[ωB97M-V/C-PCM//B3LYP-D4] aqueous-phase reaction of two molecules of HF with the low-k SiCOH model cluster Si(OSiH3)(CH3)2–OSiH3 that breaks the Si–O bond, associative alternative to the most favorable pathway found, 1 M etchant as a preformed complex, 3 added explicit waters (remark: this method missed its lab check): Gibbs free energy of activation ΔG‡ at 25 °C for the greatest climb from the reactants or any previously reached minimum = 87.0 kJ/mol
[ωB97M-V/C-PCM//B3LYP-D4] OH⁻-induced splitting of Ge(SiH3)2F-SiH3 (SiGe model cluster) at its Ge–Si bond under aqueous conditions, 3 additional explicit water molecules, 1 M etchant, associative mechanism (remark: this method missed its lab check; ωB97M-V's barriers for Ge and SiGe are far above those from measured etch rates): Gibbs free energy of activation ΔG‡ at 25 °C for the greatest climb from the reactants or any previously reached minimum = 99.6 kJ/mol, log₁₀(k_TST/s⁻¹) per bond (25 °C, [etchant] = 1 M) = -4.6